First-principles data

- InS2Sc(11-20) slab (space group R-3m, #166), 7.4 Å thick: HSE mean nearest-neighbor separation 2.605 Å, slab thickness d between the centres of the outermost atoms 5.791 Å, closest atom–atom distance 2.427 Å
- Ba2N (space group R-3m), (11-20) surface, 5.9 Å film: GGA-PBEsol mean nearest-neighbor separation 2.488 Å, slab thickness d between the centres of the outermost atoms 4.169 Å, closest atom–atom distance 2.420 Å
- La5Mg6Sr, slab model of the (001) surface, around 8 Å thick, {110} surface in the parent cubic setting, substitutional Lu on the outermost La sites: GGA-PBEsol mean nearest-neighbor separation 3.251 Å, thickness between the outermost atoms 5.486 Å, minimum distance d_min from a substitution site to any atom in the rest of the slab 3.133 Å
- Al8Ga2V(001) slab (space group P-1, #2), 6.9 Å thick: GGA-PBEsol mean nearest-neighbor separation 2.707 Å, slab thickness d between the centres of the outermost atoms 5.989 Å, closest atom–atom distance 2.689 Å
- Mn3TaTi2(110) slab (space group P4/mmm, #123), 6.3 Å thick: r²SCAN (remark: doubtful) mean nearest-neighbor separation 2.584 Å, slab thickness d between the centres of the outermost atoms 4.581 Å, closest atom–atom distance 2.568 Å
- Hf3IrRu2(101) slab (space group P4/mmm, #123), 9.2 Å thick: r²SCAN mean nearest-neighbor separation 2.657 Å, slab thickness d between the centres of the outermost atoms 7.932 Å, closest atom–atom distance 2.567 Å
- AlCMo2(11-20) slab (space group R3m, #160), 4.5 Å thick: r²SCAN mean nearest-neighbor separation 2.187 Å, slab thickness d between the centres of the outermost atoms 3.062 Å, closest atom–atom distance 1.968 Å
- Al2Hf6N(111) slab (space group Fm-3m, #225), 20.1 Å thick: r²SCAN mean nearest-neighbor separation 2.408 Å, slab thickness d between the centres of the outermost atoms 17.70 Å, closest atom–atom distance 2.176 Å
- GaAl3As2Sb2 (space group P3m1), (11-20) surface, 10.4 Å film: HSE mean nearest-neighbor separation 2.494 Å, slab thickness d between the centres of the outermost atoms 9.170 Å, closest atom–atom distance 2.403 Å
- AlO4W(110) slab (space group C2/m, #12), 14.5 Å thick: HSE mean nearest-neighbor separation 1.867 Å, slab thickness d between the centres of the outermost atoms 13.43 Å, closest atom–atom distance 1.811 Å
- Fe2Ge2Yb(100) slab (space group I4/mmm, #139), 3.9 Å thick: GGA-PBEsol mean nearest-neighbor separation 2.468 Å, slab thickness d between the centres of the outermost atoms 2.680 Å, closest atom–atom distance 2.367 Å
- Ga3Hf3NiRh2(10-10) slab (space group P-62m, #189), 12.3 Å thick: r²SCAN mean nearest-neighbor separation 2.584 Å, slab thickness d between the centres of the outermost atoms 10.54 Å, closest atom–atom distance 2.465 Å
- CuRhSe4(100) slab (space group P2/m, #10), 4.8 Å thick: r²SCAN mean nearest-neighbor separation 2.429 Å, slab thickness d between the centres of the outermost atoms 2.672 Å, closest atom–atom distance 2.405 Å
- Cu2MgSSe3Si(010) slab (space group Cm, #8), 11.9 Å thick: HSE mean nearest-neighbor separation 2.270 Å, slab thickness d between the centres of the outermost atoms 12.04 Å, closest atom–atom distance 2.152 Å
- Pd7Ag2, (10-11) film, about 11 Å thick ({311} on the underlying cubic axes), with Au for the outermost Ag: GGA-PBEsol mean nearest-neighbor separation 2.694 Å, thickness between the outermost atoms 9.408 Å, minimum distance d_min from a substitution site to any atom in the rest of the slab 2.696 Å
- CoMnNi2Pt2(001) slab (space group P2/m, #10), 19.0 Å thick: r²SCAN mean nearest-neighbor separation 2.569 Å, slab thickness d between the centres of the outermost atoms 17.06 Å, closest atom–atom distance 2.543 Å
- CdZnS2 (space group Pmn21), (100) surface, 7.9 Å film: HSE mean nearest-neighbor separation 2.341 Å, slab thickness d between the centres of the outermost atoms 6.490 Å, closest atom–atom distance 2.259 Å
- GeInTe (space group R-3m, #166), freestanding sheet, layer count 1: r²SCAN+D3(BJ) mean nearest-neighbor separation 2.658 Å, thickness between the outermost atoms 8.887 Å, unit-cell edge length a 4.189 Å
- Cd3S2Te3Zn2(11-20) slab (space group R3m, #160), 6.4 Å thick: HSE mean nearest-neighbor separation 2.535 Å, slab thickness d between the centres of the outermost atoms 5.133 Å, closest atom–atom distance 2.272 Å
- CGe2Si7(11-20) slab (space group R3m, #160), 3.7 Å thick: r²SCAN mean nearest-neighbor separation 2.179 Å, slab thickness d between the centres of the outermost atoms 3.432 Å, closest atom–atom distance 1.831 Å
- Hf2N4Zr3(10-11) slab (space group P-3m1, #164), 10.9 Å thick: r²SCAN mean nearest-neighbor separation 2.191 Å, slab thickness d between the centres of the outermost atoms 10.24 Å, closest atom–atom distance 2.026 Å
- Hg3MgTe5Zn(11-20) slab (space group R3m, #160), 9.1 Å thick: HSE mean nearest-neighbor separation 2.724 Å, slab thickness d between the centres of the outermost atoms 7.569 Å, closest atom–atom distance 2.597 Å
- Ti2WCo3Ge3 (space group Amm2), (010) surface, 15.7 Å film: GGA-PBEsol mean nearest-neighbor separation 2.411 Å, slab thickness d between the centres of the outermost atoms 14.57 Å, closest atom–atom distance 2.284 Å
- AgAlSr2(010) slab (space group P21/m, #11), 11.6 Å thick: r²SCAN mean nearest-neighbor separation 2.950 Å, slab thickness d between the centres of the outermost atoms 9.397 Å, closest atom–atom distance 2.535 Å